DFT results

Task: estimate the Boltzmann equation in r2SCAN+U result for rhombohedral InCrB2O6 (R-3, #148) (remark: without scattering by spins).
Answer: κ_lat anisotropy ratio (max/min) at 300 K from BTE calculations using r2SCAN with a Hubbard U correction 1.20, κ_lat along the lowest-conductivity axis (T = 300 K, BTE, r²SCAN+U) 18.60 W/m-K, κl,avg (300 K, phonon BTE, r2SCAN+U) 21.08 W/m-K and r2SCAN+U direction-averaged lattice thermal conductivity κL for 20 nm grains at 300 K 5.72 W/m-K

Q: What does HSE06 hybrid DFT give for TlSe-type TlInS2 (I4/mcm)?
A: The HSE06 Fermi surface complexity factor for electrons is 1.1, the smallest principal electron effective mass (HSE06) is 0.26 m₀, the largest principal electron effective mass (HSE06) is 0.57 m₀, the smallest HSE06-calculated vertical energy difference between the electron band and the next band near the CB edge is 1.76 eV, the assured Fermi surface complexity factor for electrons from HSE06 is 1.1 and the assured electron DOS mass mde calculated with the HSE06 hybrid functional is 0.42 m₀.

Task: estimate the Boltzmann equation in r2SCAN result for CuPt2S4 (Fd-3m) (temperature: 300) (remark: without scattering by electrons; metallic, and in good metals electrons carry most of the heat; the lattice part leaves out scattering by electrons, so may be too high).
Answer: avg. lattice thermal conductivity (LTC) at 300 K with the r2SCAN meta-GGA 8.7 W/m-K, lowest directional κL at 300 K (r2SCAN, phonon BTE) 8.70 W/m-K and ratio of κL in the most conductive direction to that in the least conductive at 300 K (Boltzmann transport, r²SCAN) 1.00

Q: What does G0W0@r2SCAN give for tetragonal Bi2ZnSr (I4/mmm, #139)?
A: The G0W0 electron lifetime at 2 eV is 20.1 fs, the single-shot GW inelastic MFP of excited electrons at 2 eV is 8.6 nm, the single-shot GW inelastic MFP of excited electrons at 5 eV is 1.7 nm, the G0W0 quasiparticle lifetime of holes 2 eV below the Fermi level is 7.2 fs and the G0W0 hole inelastic mean free path at 2 eV is 4.4 nm.

Task: estimate the r2SCAN+rVV10 result for hexagonal Al3ZnZr2 (P63/mmc, #194).
Answer: ratio of the second-largest to the largest principal plasma energy 0.75, flat-surface absorptance averaged over the solar spectrum 44 %, visible light transmittance of a film 10 nm thick 20 %, plasmonic quality factor −ε1/ε2 at 1550 nm 0.00, 1550 nm reflectivity 63 % and difference in %R between polarizations (λ = 1550 nm) 0 points

Q: What does ensemble Monte Carlo (on r2SCAN's valleys corrected by HSE06) give for Cu2MgSiSe2S2 (C2)?
A: The percentage fall in electron velocity from its maximum on doubling the field is 30 %, the electron vd,max is 1.52 10⁷ cm/s, the E-field to attain 90% of max. electron velocity is 32 kV/cm, the μe along the field (Monte Carlo) is 690 cm²/(V s), the electron peak-velocity field is 47 kV/cm and the electron ⟨E⟩ at 100 kV/cm is 0.368 eV.

Task: estimate the DD-RSH-CAM with spin-orbit coupling result for high-temperature Ru2Ge3.
Answer: calculated band-gap energy 0.54 eV
As measured, Ru2Ge3 (P-4c2) has a band gap of 0.34 eV (tetragonal high-temperature phase, high-temperature phase, gap derived from resistivity, resistivity vs temperature).

Q: What does r2SCAN meta-GGA give for rhombohedral Zn4Rh3 (R-3, #148)?
A: The λ⟨ω²⟩ (r2SCAN) is 49 meV² and the ω_log (r2SCAN) is 14.0 meV.